Task: estimate the PBEsol on HSE06 geometries result for a pair made of a nitrogen atom occupying an oxygen lattice site and a strontium atom occupying a hafnium lattice site in HfZrO$_4$ (No. 7) (polar orthorhombic phase, Hf and Zr in alternate (001) planes, charge +2, spin 1/2, on the O site with 2 Hf and 1 Zr at a mean 2.11 Å, about C1 symmetry, nucleus: Zr with 7 O at 2.05 to 2.44 Å, 3.3 Å from the atom with the most spin) (remark: the isotropic part is numerically unsure by about 3 MHz; the isotropic part lacks core polarization).
Answer: a$_{iso}$(⁹¹Zr) -16.4 MHz

Q: What does LAK on r2SCAN geometries give for a Zn atom (bonded to 5 O; 3.56 Å from the defect) at interstitial H (charge -1; as H on metal; nearest metals Zn at 1.6 Å, Zn at 1.9 Å, In at 2.2 Å, Zn at 3.0 Å and In at 3.4 Å) in a-In-Zn-O (cation ratio In:Zn = 1:2) (remark: such values missed their lab check; a learned potential made the glass; usually not the lowest form at this charge)?
A: The QCC C_Q for Zn-67 is -10.8 MHz.

Q: What does scalar-relativistic PBE0 give for the Lu–Hg pair (neutral atoms, isolated) (lowest state found, referenced to the free atoms) (remark: not checked against measurements)?
A: The two-body interaction energy at 0.45 Å separation is 7528.2 eV, the two-body interaction energy at 0.5 Å separation is 5299.4 eV, the two-body interaction energy at 0.6 Å separation is 2686.3 eV, the two-body interaction energy at 0.7 Å separation is 1473.0 eV, the two-body interaction energy at 0.8 Å separation is 845.1 eV and the two-body interaction energy at 0.9 Å separation is 501.3 eV.

Q: What does r2SCAN give for a pair made of a scandium atom occupying a silicon lattice site and a vanadium atom occupying a silicon lattice site in 4H-SiC (minimum-energy configuration at every charge state) (remark: not checked against measurements)?
A: The relaxation volume of the defect with charge 0 is 11.5 Å^3, the rate of change of formation energy with (001) in-plane biaxial tensile strain at charge 0 is -370 meV/%, the lowest slope of formation energy vs. tensile strain among defect orientations, uniaxial stress along [100], charge 0 is -153 meV/% and the highest slope of formation energy vs. tensile strain among defect orientations, uniaxial stress along [100], charge 0 is -137 meV/%.

Q: What does optB88-vdW//rev-vdW-DF2 give for the bond-breaking step that turns adsorbed CO$_2$ into adsorbed CO plus oxygen adatom on Hf/N-terminated HfN(100) (remark: not checked against measurements)?
A: The energy change of the surface reaction, each species adsorbed on its own is -0.05 eV.

Task: estimate the LAK with a full core hole on r2SCAN geometries result for an O atom (neighbours Zn at 1.91 Å (which has 4 O), Zn at 1.94 Å (4 O), Zn at 1.97 Å (4 O), Zn at 2.01 Å (5 O)) in In-Ga-Zn oxide (amorphous, 1:3:2 metal atomic ratio) (pristine, quenched model 5, 1 eV broadening, energies calibrated against the measured ZnO peak) (remark: not checked against measurements; a learned potential made the glass).
Answer: cross section at the 1st of 4 maxima in the O K-edge NEXAFS spectrum 0.79 Mb, O K-edge absorption cross section at the 2nd of 4 peaks 0.92 Mb, O K-edge NEXAFS cross section at the 3rd of 4 maxima 0.59 Mb and σ$_{abs}$ at the 4th of 4 O K-edge maxima 0.59 Mb

Task: estimate the PBE0-D3(BJ)//ωB97X-D3(BJ) result for the gas-phase ligand exchange Mo(CH2CHCH2)Cp(CO)2 + BCl3 → MoCpCl(CO)2 + BCl2CH2CHCH2 (remark: not checked against measurements).
Answer: enthalpy of the singlet transition state for step 2 of 2 relative to the separated reactants at 298 K 40.4 kJ mol⁻¹

Q: What does r2SCAN with semicore states give for an O atom (bonded to 3 In and 1 Zn at 1.98 to 2.23 Å) in a-In-Zn-O (cation ratio In:Zn = 5:1) (non-defective cell, melt-quench realization 4) (remark: such values missed their lab check; a learned potential made the glass)?
A: The ¹⁷O quadrupole coupling C_Q (eQV_zz/h) is -2.12 MHz.

Task: estimate the r2SCAN on r2SCAN+rVV10 geometries result for a surface Hf atom (bonded to 4 O, and to 2 F of the adsorbate; 0.8 Å below the adsorbate-free surface's top heavy atom) beside reacted BF3 (split into BF2 (on Hf and O) and F (on Hf)) on clean (001) face of HfO$_2$ in the monoclinic phase (surface coverage 0.95 nm⁻²) (remark: the surface is metastable, as it has a lower form; other products may be lower).
Answer: initial-state Bader charge of Hf (no core hole) 2.64 e and atoms-in-molecules (AIM) charge on Hf with the core vacancy present and its charge counted 2.81 e

Q: What does LDA on r2SCAN+rVV10 geometries give for a hexagonal wurtzite AlN(0001) slab between the Ti-terminated (111) surfaces of two TiN electrodes shorted together (8 cation planes thick, rock-salt TiN strained to fit the film, abrupt single-domain model, with 1/3 N added for each outermost cation at its top interface) (remark: not checked against measurements)?
A: The shift in the average of the top and bottom electron barriers on switching the polarization from down to up is -0.11 eV and the ΔE (P$_{up}$ state minus P$_{down}$ state) is -1.71 J m⁻².

Q: What does BEEF-vdW on rev-vdW-DF2 geometries give for an ordered monolayer of the phosphonic acid C10H6F17O3P (R-PO(OH)2 → RPO3H* + ½ H2, R = 1H,1H,2H,2H-perfluorodecyl) on clean Cu(110) (areal density 3.72 nm⁻², 2-molecule supercell) (remark: not checked against measurements)?
A: The work function of the bare surface is 4.65 eV.

Task: estimate the rev-vdW-DF2 result for H-adatom-decorated Ru_W in isolated 1L 2H-WS$_2$ (remark: such values missed their lab check).
Answer: charge-state transition level (+/0) referenced to the VBM 0.79 eV, charge-state transition level (+/0) under the CBM 1.08 eV, ε(+1/0) vs. vacuum -5.14 eV, charge-state transition level (0/-) referenced to the VBM 1.60 eV, charge-state transition level (0/-) under the CBM 0.26 eV and ε(0/-1) vs. vacuum -4.33 eV

Q: What does PBE0-D3(BJ) on r2SCAN+rVV10 geometries give for one Kr atom in HfAl$_2$O$_5$ in non-crystalline form (most stable site in a single supercell, center 0.84 Å from the nearest unperturbed host atom, shortest guest–host distance d(Kr–O) = 2.70 Å) (remark: not checked against measurements; a learned potential made the glass; bonds of the glass change)?
A: The solution energy E$_{sol}$ (gas-phase reference, negative = bound) is 1.45 eV.

Q: What does r2SCAN ΔSCF on r2SCAN+rVV10 geometries give for a Se atom (in C3H9ClSbSeSi; bonded to Si and Sb; accepting an H bond from O) of the adsorbed product of the step O-SbCl2* + Se(SiMe3)2 → O-SbCl(Se(SiMe3))* + SiMe3Cl (earlier: SbCl3 binds at O-H and loses Cl as HCl) on α-cristobalite SiO$_2$(101) surface with 4.9 single silanol groups per nm² (surface coverage 0.61 nm⁻²) (remark: not checked against measurements; the product may have lower forms; less sure, as electrons probably drifted into a level that the hole pulls down)?
A: The core-level Se 3d5/2 binding-energy shift (relative to Se bonded to 2 Si in gaseous Se(SiMe3)2) is 0.02 eV and the final-state (screening) part of the Se 3d5/2 shift (relative to Se bonded to 2 Si in gaseous Se(SiMe3)2) is -0.92 eV.

Q: What does r2SCAN+rVV10 with spin–orbit coupling give for an adatom of Zr on free-standing monolayer ZrNCl (β) (remark: depends on the cell's size; a carrier spreads over the cell; the same atoms are lower as another defect; such values missed their lab check)?
A: The charge-state transition level (2+/+) referenced to the VBM is 1.29 eV, the charge-state transition level (2+/+) under the CBM is 0.90 eV and the ε(+2/+1) vs. vacuum is -5.66 eV.

Q: What does HSE06 on r2SCAN geometries give for an extra Mo atom in amorphous GeSe (mean over cells' lowest sites) (remark: not checked against measurements; a learned potential made the glass; charge or spin leaves the guest in some cells; inside a band)?
A: The charge-state transition level (5+/4+) referenced to the VBM is -0.21 eV and the charge-state transition level (4+/3+) referenced to the VBM is -0.01 eV.

Task: estimate the B2GP-PLYP-D3(BJ)//ωB97X-D3(BJ) result for the gas-phase dissociative electron attachment e⁻ + TiCl4(NCMe) → TiCl3(NCMe)⁻ (rearranged) + Cl (NCMe: acetonitrile) (remark: not checked against measurements).
Answer: reaction threshold energy from thermochemistry at 0 K 0.88 eV

Q: What does r2SCAN give for vacancy-mediated migration of rhodium in IrAl (No. 221) (on the Ir sublattice, in a pair with one Ir vacancy) (remark: this method missed its lab check; the ideal crystal is unstable in this method; an upper bound)?
A: The Q at fixed vacancy concentration is 5.11 eV.

Task: estimate the r2SCAN+rVV10//rev-vdW-DF2 result for the elementary step SiH$_2$I$_2$* → SiH$_2$I* + I* on NiSi$_2$(111) (Si termination) with CH$_2$CHCH$_2$ pre-adsorbed at 5.2 per nm² (1.15 nm² surface supercell) (remark: the same calculation in rev-vdW-DF2 missed its lab check on clean surfaces' barriers; the surface itself rearranges; the layer has a lower arrangement that the search missed; the barrier may be too high, as the path starts above the reactants' lowest state; the layer rearranges into a higher form than its reference, and a lower one may exist; the search may have missed a lower arrangement of the layer; only an estimate, as no saddle converged).
Answer: activation energy from the adsorbed reactant 1.78 eV and activation energy of the reverse reaction from the separately adsorbed products 2.41 eV

Q: What does r2SCAN ΔSCF on r2SCAN+rVV10 geometries give for a C atom (in C2H6N; bonded to 3 H and N; one of 2 alike) of the adsorbed product of the step SiMe3(NMe2) → SiMe3* + NMe2* on clean Re(0001) (surface coverage 0.95 nm⁻²) (remark: its lab check passed, but had no case like this; the product may have lower forms)?
A: The BE(C 1s) relative to the Fermi edge with single-line experimental calibration is 285.26 eV.

Q: What does HSE06 give for Hf$_{0.5}$Zr$_{0.5}$O$_2$ in the monoclinic P21/c phase, Al substituting on 3.12% of cation sites and H on 1.56% of anion sites (fully relaxed Zr$_{16}$Hf$_{15}$AlO$_{63}$H supercell, one special quasi-random structure) (remark: not checked against measurements)?
A: The calculated E$_g$ (counting any defect levels) is 5.35 eV.

Q: What does TASK give for the N_O substitutional defect near the SiO$_2$/Al$_{0.25}$Ga$_{0.75}$N interface, polar-face model (amorphous SiO$_2$ on Al$_{0.25}$Ga$_{0.75}$N(000-1) (N face), interface no. 2, 1.2 Å from the interface into the SiO$_2$, site with 2 Si nearest neighbours) (remark: one site in one model; one charge is only metastable; includes a wider rearrangement of the stack; not converged with the cell's size; the same calculation in HSE06 missed its lab check)?
A: The (+3/+2) charge transition level above the VBM of Al$_{0.25}$Ga$_{0.75}$N is -0.89 eV.

Task: estimate the LAK on r2SCAN geometries result for an In atom (neighbours O at 2.02, 2.07, 2.08 and 2.18 Å; nearest metal Ga at 2.98 Å; 1.85 Å from the defect) at an O vacancy with one H 4.1 Å away (charge 0; as H on metal; the missing O was bonded to 2 In, 1 Ga and 1 Zn; the metals nearest to the vacant site are In at 1.9 Å, In at 2.1 Å, Zn at 2.2 Å, Ga at 3.3 Å and Ga at 3.4 Å) in amorphous InGaZnO4 (remark: not checked against measurements; a learned potential made the glass; it may ionize in a larger cell; the isotropic part lacks core polarization; this form is never the stable one in HSE06).
Answer: A$_{iso}$(¹¹⁵In) 327 MHz, A$_{min}$(¹¹⁵In) (hyperfine principal value of smallest magnitude) 298 MHz, principal ¹¹⁵In hyperfine coupling constant of intermediate magnitude 303 MHz and ¹¹⁵In HFCC (largest-magnitude principal component) 380 MHz

Task: estimate the LAK on r2SCAN geometries result for 4H-SiC (P63mc) with N on 0.781% of the Si sites (3.8×10²⁰ cm⁻³) (periodic array of neutral dopants, site beside 4 C (quasi-cubic), at the undoped r2SCAN lattice, site symmetry m, no spin-orbit coupling) (remark: not checked against measurements; another form is close in energy, and other methods may prefer it).
Answer: doping-induced shift of the lowest sublevel of the split conduction band edge (majority spin) -0.066 eV, spectral weight (lowest level of the split CB edge, majority spin) 25 %, ΔE on doping (2nd-lowest sublevel of the split CB edge, majority spin) 0.018 eV and percentage spectral weight of the second-lowest split CBM level, majority-spin channel 65 %

Task: estimate the r2SCAN ΔSCF on r2SCAN+rVV10 geometries result for an N atom (bonded to 2 C and Zr; one of 2 alike) of intact adsorbed Zr(NMe2)4 on pristine p(2×2)-reconstructed Ge(100) with buckled dimers (surface coverage 0.78 nm⁻²) (remark: its lab check passed, but had no case like this).
Answer: binding energy E$_b$ of the nitrogen 1s level with respect to the vacuum level of the surface without adsorbates (calibrated to one measured line) 403.00 eV

Q: What does RPBE at r2SCAN's lattice give for a pair made of a beryllium atom occupying a gallium lattice site and a fluorine atom occupying a nitrogen lattice site in hexagonal GaN (charge +1, Cs symmetry, local vibrational mode: the highest of 5)?
A: The harm. freq. is 814 cm-1.

Q: What does r2SCAN on HSE06 geometries give for an interstitial vanadium atom in zinc-blende SiGe (an ordered alloy, charge +2, spin 3/2, about Td symmetry, nucleus: Si with 4 Ge at 2.39 to 2.47 Å and 1 V at 2.51 Å, 2.51 Å from the atom with the most spin, mean of 4 alike)?
A: The local spin population from Voronoi analysis is 0.018 electrons.

Task: estimate the r2SCAN result for an O atom (neighbours Zn at 1.95 Å (which has 4 O), In at 2.11 Å (5 O), In at 2.15 Å (6 O), In at 2.20 Å (6 O); 2.27 Å from the defect) at an O vacancy with one H 3.9 Å away (charge +1; as H on metal; the missing O was bonded to 1 In and 3 Zn; the metals nearest to the vacant site are Zn at 2.0 Å, Zn at 2.1 Å, Zn at 2.4 Å, In at 2.5 Å and In at 3.0 Å) in In-Ga-Zn oxide (amorphous, 3:1:1 metal atomic ratio) (remark: such values missed their lab check; a learned potential made the glass; the sign means little, as η is near 1).
Answer: ¹⁷O quadrupole coupling C_Q (eQV_zz/h) 1.93 MHz and quadrupolar asymmetry parameter η$_Q$ 1

Q: What does r2SCAN on r2SCAN+rVV10 geometries give for 2H-MoS2 (P63/mmc) with Fe on 4.17% of the Mo sites (7.7×10²⁰ cm⁻³) (bulk layered crystal, periodic array of neutral dopants, at the undoped r2SCAN+rVV10 lattice, site symmetry mm2, no spin-orbit coupling) (remark: not checked against measurements; another form is close in energy, and other methods may prefer it)?
A: The total magnetization per dopant atom is 2 μ_B, the local magnetization on Fe is 1.53 μ_B and the magnetic moment on the neighbours of Fe is -0.07 μ_B.

Q: What does PBEsol on r2SCAN geometries give for an interstitial zinc atom in Nb$_4$N$_3$ (No. 139) (remark: not checked against measurements)?
A: The dissolution energy of Zn, referenced to bulk Zn is 3.45 eV.

Task: estimate the PBEsol result for Pt diffusion along the coincidence interface of Cu(111) with bcc Ta(110) (14:10 surface unit cells, twist angle 10.2°, in-plane strain in Ta of 3.1% and -2.7%) (remark: the same calculation in r2SCAN missed its lab check; an idealized interface; may depend on the cell's width).
Answer: activation energy Q for diffusion parallel to [-101], incl. any defect formation 1.85 eV, activation energy Q for diffusion parallel to [1-21], incl. any defect formation 1.85 eV, activation energy in the easiest direction minus the bulk value -0.58 eV and ΔQ + E$_{seg}$ for the direction of lowest activation energy, with ΔQ = Q$_{gb}$ − Q$_{bulk}$ -1.31 eV

Q: What does harmonic transition-state theory on optB88-vdW//rev-vdW-DF2 give for the reaction Al(iPr-amd)(CH3)* → Al(iPr-amd)* + CH3* on Al/Cu-terminated θ-CuAl2(101) (iPr-amd: N,N'-diisopropylacetamidinate) (remark: the same calculation in rev-vdW-DF2 missed its lab check on barriers)?
A: The 200 °C forward rate constant, log10(k/s⁻¹) is 6.6, the 300 °C forward rate constant, log10(k/s⁻¹) is 7.9, the 400 °C forward rate constant, log10(k/s⁻¹) is 8.7 and the 300 °C reverse rate constant per site at unit coverages, log10(k/s⁻¹) is 10.2.